Computed values

We ran r²SCAN+rVV10 on polar orthorhombic (Pca21) HfO2 with Gd on 12.5% of the cation sites and compensating vacancies on 3.12% of the O sites (clamped to the polar phase's (111) plane at +2% biaxial strain, in its own lowest orientation, one quasi-random Hf28Gd4O62 cell) and found that its effective number of nearest neighbors of Gd is 6.7, its d_mean(Gd), bond length is 2.329 angstrom, its effective number of nearest neighbors of Hf is 6.4, its d_mean(Hf), bond length is 2.131 angstrom, its effective number of nearest neighbors of O is 3.3 and its d_mean(O), bond length is 2.147 angstrom.
We ran PW6B95-D3(BJ)//ωB97X-D3(BJ) on the gas-phase abstraction Ru(CH2CHCH2)2(cod) + H → Ru(cyclo[CH2CH2CHCHCH2CHCHCH])(CH2CHCH2)2 + H2 (cod: 1,5-cyclooctadiene) (remark: the same calculation in ωB97M-V missed its lab check on transition metals' reaction enthalpies) and found that its ΔH_rxn at 298 K is -38.1 kJ mol⁻¹.
We ran PBEsol ΔSCF on r²SCAN+rVV10 geometries on a C atom (bonded to H and 2 C) of intact adsorbed pyrrole on bare Ge(100) slab with p(2×2) dimer buckling (θ = 0.78 nm⁻²) (remark: less sure, as electrons probably drifted into a level that the hole pulls down) and found that its C 1s binding energy (referenced to the vacuum level of the adsorbate-free surface, calibrated to one measured line) is 289.54 eV.
When w-Al0.67Sc0.33N:(Hf,C) with Hf substituting 8.33% of cations and C substituting 8.33% of anions (0 GPa, Al28Sc16Hf4C4N44 quasirandom supercell, single configuration, one polar domain) is calculated with HSE (remark: not checked against measurements), the elastic stiffness constant C11 is 299 GPa, the elastic stiffness constant C12 is 157 GPa, the elastic stiffness constant C13 is 134 GPa, the elastic stiffness constant C33 is 180 GPa and the elastic stiffness constant C44 is 112 GPa.
When the reaction CoCp(CO)2(g) + 1/6 (CH3)2NNH2(g) → Co(s) + CpH(g) + 1/3 HCN(g) + 2 CO(g) is calculated with ωB97M(2) with measured sublimation enthalpies (remark: the same calculation in ωB97M-V missed its lab check), the reaction enthalpy at 298 K is 3.30 eV.
We ran PW6B95-D3(BJ)//ωB97X-D3(BJ) on the gas-phase ligand exchange Sn(N(CH3)2)4 + Al(CH3)3 → Sn(N(CH3)2)3(CH3) + Al(N(CH3)2)(CH3)2 (remark: not checked against measurements) and found that its activation enthalpy at 298 K relative to the separated reactants on the singlet surface is -65.4 kJ mol⁻¹.
We ran ωB97M-V//ωB97X-D3(BJ) on the reaction of GaF3 with CH3SH to form Ga(CH3S)F2 and HF in the gas phase and found that its ΔH_rxn at 298 K is -16.6 kJ mol⁻¹, its Gibbs free energy of reaction at 100 °C and 1 bar is -13.6 kJ mol⁻¹, its Gibbs free energy of reaction at 200 °C and 1 bar is -12.2 kJ mol⁻¹, its Gibbs free energy of reaction at 300 °C and 1 bar is -10.9 kJ mol⁻¹ and its Gibbs free energy of reaction at 400 °C and 1 bar is -9.5 kJ mol⁻¹.
When interstitial Ru (Ru(i)) in corundum (alumina) (charge 0, spin 1, about S6 symmetry, nucleus: O with 4 Al at 1.86 to 1.98 Å, 4.68 Å from the atom with the most spin, mean of 6 alike) is calculated with r²SCAN on HSE06 geometries (remark: the ground state is unsure), the C_Q(¹⁷O) is 2.23 MHz and the ∫(ρ↑ − ρ↓) dV over the atom's Voronoi cell is 0.003 electrons.
We ran r²SCAN+rVV10//rev-vdW-DF2 on the CH2NCH/Pt(111) adsorption system (remark: the same calculation in rev-vdW-DF2 missed its lab check) and found that its E_form (ref. CH4(g), NH3(g), H2(g)) is 2.53 eV.
We ran r²SCAN on an O atom (bonded to 2 In and 1 Ga at 1.85 to 2.13 Å) (the higher in coupling of 2 such) in amorphous In-Ga oxide (In:Ga = 3:1) (defect-free, quenched sample 6) (remark: such values missed their lab check; a learned potential made the glass) and found that its ¹⁷O quadrupole coupling constant (C_Q) is 5.27 MHz and its EFG tensor asymmetry is 0.43.
When interstitial He (He(i)) diffusion in RhAl (rhodium aluminide) (Pm-3m, cubic) (in a 1 bar helium atmosphere, treated as a dilute solid solution with no compound phases) is calculated with RPBE + harmonic transition-state theory on rescaled r²SCAN geometries and vibrations (remark: not checked against measurements), the base-10 logarithm of the permeability in atoms per meter per second at 100 °C is -61.9, the base-10 logarithm of the permeability in atoms per meter per second at 400 °C is -26.6 and the base-10 logarithm of the permeability in atoms per meter per second at 800 °C is -10.2.
When an interstitial Mg atom in amorphous hydrogenated silicon carbonitride, a-SiCN:H, containing 21 at.% H (q = 0, average of the lowest-energy sites of the cells) is calculated with r²SCAN (remark: not checked against measurements; the glass is a bond-switching model; the guest binds to a flaw of the glass in some cells; the glass settled further in some cells), the incorporation energy with respect to bulk Mg is -1.34 eV and the dissolution energy with respect to a free Mg atom is -3.05 eV.